First-principles data

Formula & System & Theory & Remark & Result \\
\hline
Pca2₁ HfO2 with Sc on 6.25% and W on 3.12% of the cation sites & 0 GPa, Hf29Sc2WO64 quasirandom supercell, single configuration, single domain, 1-axis on the long axis, 3-axis on the polarization vector as defined from cubic fluorite & r2SCAN & not checked against measurements & piezoelectric constant e33 -1.37 C/m²; piezoelectric constant e31 -2.18 C/m²; piezoelectric constant e32 -1.57 C/m²; piezoelectric constant e15 -0.35 C/m²; piezoelectric constant e24 0.62 C/m² \\
polar orthorhombic (Pca21) Hf0.5Zr0.5O2 with Er on 12.5% of the cation sites and compensating vacancies on 3.12% of the O sites & 0 GPa, Hf14Zr14Er4O62 quasirandom supercell, single configuration, single domain, 1-axis on the long axis, 3-axis on the polarization vector as defined from cubic fluorite & r2SCAN+rVV10 & not checked against measurements; functionals disagree widely & piezoelectric constant e33 -0.71 C/m² \\
w-Al0.83Sc0.17N:Lu with Lu at 16.7% of cation sites & zero pressure, one Al32Sc8Lu8N48 SQS, single-domain state & LDA & not checked against measurements & piezoelectric constant e33 2.52 C/m²; piezoelectric constant e31 -0.77 C/m²; piezoelectric constant e15 -0.30 C/m²; piezoelectric constant e31,f of a clamped film -2.44 C/m² \\
Mg and Ta co-doped wurtzite AlN (25% and 12.5% of cation sites, respectively) & film orientation (0001), 0% biaxial strain, single quasi-random Al30Mg12Ta6N48 supercell, mono-domain & PBEsol & not checked against measurements & piezoelectric constant e33 2.15 C/m²; piezoelectric constant e31 -0.59 C/m²; piezoelectric constant e15 -0.29 C/m²; piezoelectric constant e31,f of a clamped film -1.72 C/m² \\
Mg and Si co-doped wurtzite GaN (16.7% and 16.7% of cation sites, respectively) & film orientation (0001), +2% biaxial strain, single quasi-random Ga32Mg8Si8N48 supercell, mono-domain & r2SCAN+rVV10 & not checked against measurements & piezoelectric constant e33 1.23 C/m²; piezoelectric constant e31 -0.28 C/m²; piezoelectric constant e15 -0.18 C/m²; piezoelectric constant e31,f of a clamped film -0.63 C/m² \\
cerium-doped HfO2 in the polar Pca2_1 phase, Ce on 6.25% of cation sites & (111)-oriented film, ε = 0% (biaxial), one Hf30Ce2O64 special quasirandom structure, monodomain, x1 along the long cell axis, x3 along P referenced to fluorite & r2SCAN & not checked against measurements & piezoelectric constant e33 -1.31 C/m²; piezoelectric constant e31 -1.80 C/m²; piezoelectric constant e32 -1.45 C/m²; piezoelectric constant e15 -0.26 C/m²; piezoelectric constant e24 0.63 C/m² \\
w-GaN:Y with Y at 8.33% of cation sites & film orientation (0001), +1% biaxial strain, single quasi-random Ga44Y4N48 supercell, mono-domain & PBEsol & not checked against measurements & piezoelectric constant e33 1.26 C/m²; piezoelectric constant e31 -0.42 C/m²; piezoelectric constant e15 -0.25 C/m²; piezoelectric constant e31,f of a clamped film -0.83 C/m² \\
polar orthorhombic (Pca21) Hf0.5Zr0.5O2 with Al on 6.25% of the cation sites and compensating vacancies on 1.56% of the O sites & (001)-oriented film, ε = +1% (biaxial), one Hf15Zr15Al2O63 special quasirandom structure, monodomain, x1 along the long cell axis, x3 along P referenced to fluorite & r2SCAN+rVV10 & not checked against measurements & piezoelectric constant e33 -1.48 C/m²; piezoelectric constant e31 -1.98 C/m²; piezoelectric constant e32 -1.59 C/m²; piezoelectric constant e15 -0.34 C/m²; piezoelectric constant e24 0.89 C/m² \\
Li and P co-doped wurtzite GaN (8.33% and 8.33% of cation sites, respectively) & zero pressure, one Ga40Li4P4N48 SQS, single-domain state & r2SCAN+rVV10 & not checked against measurements; functionals disagree widely & piezoelectric constant e33 0.48 C/m² \\
polar orthorhombic (Pca21) Hf0.5Zr0.5O2 with Bi on 18.8% of the cation sites and compensating vacancies on 4.69% of the O sites & stress-free, one quasi-random Hf13Zr13Bi6O61 cell, single domain, axis 1 the long one and 3 along the polarization as counted from fluorite & HSE06 & not checked against measurements & piezoelectric constant e33 -0.34 C/m²; piezoelectric constant e31 -0.97 C/m²; piezoelectric constant e32 -1.55 C/m²; piezoelectric constant e15 -0.11 C/m²; piezoelectric constant e24 0.48 C/m² \\
cerium-doped Hf0.5Zr0.5O2 in the polar Pca2_1 phase, Ce on 6.25% of cation sites & (111)-oriented film, ε = -1% (biaxial), one Hf15Zr15Ce2O64 special quasirandom structure, monodomain, x1 along the long cell axis, x3 along P referenced to fluorite & r2SCAN & not checked against measurements & piezoelectric constant e33 -1.51 C/m²; piezoelectric constant e31 -1.56 C/m²; piezoelectric constant e32 -1.63 C/m²; piezoelectric constant e15 -0.19 C/m²; piezoelectric constant e24 0.71 C/m² \\
w-AlN:B with B at 6.25% of cation sites & zero pressure, one Al45B3N48 SQS, single-domain state & LDA & not checked against measurements & piezoelectric constant e33 1.59 C/m²; piezoelectric constant e31 -0.64 C/m²; piezoelectric constant e15 -0.32 C/m²; piezoelectric constant e31,f of a clamped film -1.12 C/m² \\
polar orthorhombic (Pca21) HfO2 with Sc on 12.5% of the cation sites and F on 6.25% of the anion sites & stress-free, one quasi-random Hf28Sc4O60F4 cell, single domain, axis 1 the long one and 3 along the polarization as counted from fluorite & PBEsol & not checked against measurements & piezoelectric constant e33 -1.13 C/m²; piezoelectric constant e31 -1.46 C/m²; piezoelectric constant e32 -1.35 C/m²; piezoelectric constant e15 -0.27 C/m²; piezoelectric constant e24 0.54 C/m² \\
Zn and Hf co-doped wurtzite AlN (8.33% and 8.33% of cation sites, respectively) & film orientation (0001), -1% biaxial strain, single quasi-random Al40Zn4Hf4N48 supercell, mono-domain & r2SCAN+rVV10 & not checked against measurements & piezoelectric constant e33 1.57 C/m²; piezoelectric constant e31 -0.72 C/m²; piezoelectric constant e15 -0.39 C/m²; piezoelectric constant e31,f of a clamped film -1.26 C/m² \\
Mg and W co-doped wurtzite GaN (6.25% and 2.08% of cation sites, respectively) & zero pressure, one Ga44Mg3WN48 SQS, single-domain state & LDA & not checked against measurements & piezoelectric constant e33 0.91 C/m²; piezoelectric constant e31 -0.48 C/m²; piezoelectric constant e15 -0.31 C/m²; piezoelectric constant e31,f of a clamped film -0.73 C/m² \\
wurtzite Al0.75Sc0.25N with La on 8.33% of the cation sites & (0001) film at +1% biaxial strain, one quasi-random Al32Sc12La4N48 cell, single domain & PBEsol & not checked against measurements & piezoelectric constant e33 2.69 C/m²; piezoelectric constant e31 -0.66 C/m²; piezoelectric constant e15 -0.37 C/m²; piezoelectric constant e31,f of a clamped film -2.27 C/m² \\
w-GaN:Lu with Lu at 25% of cation sites & zero pressure, one Ga36Lu12N48 SQS, single-domain state & LDA & not checked against measurements & piezoelectric constant e33 1.55 C/m²; piezoelectric constant e31 -0.57 C/m²; piezoelectric constant e15 -0.30 C/m²; piezoelectric constant e31,f of a clamped film -1.30 C/m² \\
w-AlN:La with La at 8.33% of cation sites & film orientation (0001), -2% biaxial strain, single quasi-random Al44La4N48 supercell, mono-domain & r2SCAN+rVV10 & not checked against measurements & piezoelectric constant e33 1.16 C/m²; piezoelectric constant e31 -0.68 C/m²; piezoelectric constant e15 -0.59 C/m²; piezoelectric constant e31,f of a clamped film -1.03 C/m² \\
polar orthorhombic (Pca21) ZrO2 with Sr on 3.12% of the cation sites and compensating vacancies on 1.56% of the O sites & (001)-oriented film, ε = 0% (biaxial), one Zr31SrO63 special quasirandom structure, monodomain, x1 along the long cell axis, x3 along P referenced to fluorite & PBEsol & not checked against measurements & piezoelectric constant e33 -1.49 C/m²; piezoelectric constant e31 -1.37 C/m²; piezoelectric constant e32 -1.84 C/m²; piezoelectric constant e15 -0.24 C/m²; piezoelectric constant e24 0.69 C/m² \\
polar orthorhombic (Pca21) Hf0.5Zr0.5O2 with uncompensated vacancies on 4.69% of the O sites & stress-free, one quasi-random Hf16Zr16O61 cell, single domain, axis 1 the long one and 3 along the polarization as counted from fluorite & r2SCAN+rVV10 & not checked against measurements & piezoelectric constant e33 -2.02 C/m²; piezoelectric constant e31 -1.34 C/m²; piezoelectric constant e32 -1.55 C/m²; piezoelectric constant e15 -0.19 C/m²; piezoelectric constant e24 0.67 C/m² \\
Zn and Zr co-doped wurtzite GaN (16.7% and 16.7% of cation sites, respectively) & zero pressure, one Ga32Zn8Zr8N48 SQS, single-domain state & r2SCAN+rVV10 & not checked against measurements & piezoelectric constant e33 1.78 C/m²; piezoelectric constant e31 -0.53 C/m²; piezoelectric constant e15 -0.29 C/m²; piezoelectric constant e31,f of a clamped film -1.30 C/m² \\
Zn and Zr co-doped wurtzite AlN (8.33% and 8.33% of cation sites, respectively) & film orientation (0001), -1% biaxial strain, single quasi-random Al40Zn4Zr4N48 supercell, mono-domain & r2SCAN & not checked against measurements & piezoelectric constant e33 1.51 C/m²; piezoelectric constant e31 -0.70 C/m²; piezoelectric constant e15 -0.39 C/m²; piezoelectric constant e31,f of a clamped film -1.21 C/m² \\
polar orthorhombic (Pca21) Hf0.5Zr0.5O2 with Yb on 6.25% of the cation sites and compensating vacancies on 1.56% of the O sites & stress-free, one quasi-random Hf15Zr15Yb2O63 cell, single domain, axis 1 the long one and 3 along the polarization as counted from fluorite & LDA & not checked against measurements & piezoelectric constant e33 -1.46 C/m²; piezoelectric constant e31 -0.88 C/m²; piezoelectric constant e32 -1.42 C/m²; piezoelectric constant e15 -0.10 C/m²; piezoelectric constant e24 0.72 C/m² \\
polar orthorhombic (Pca21) ZrO2 with Sc on 12.5% of the cation sites and Ta on 12.5% of the cation sites & stress-free, one quasi-random Zr24Sc4Ta4O64 cell, single domain, axis 1 the long one and 3 along the polarization as counted from fluorite & r2SCAN+rVV10 & not checked against measurements & piezoelectric constant e33 -1.65 C/m²; piezoelectric constant e31 -2.04 C/m²; piezoelectric constant e32 -1.92 C/m²; piezoelectric constant e15 -0.34 C/m²; piezoelectric constant e24 0.70 C/m² \\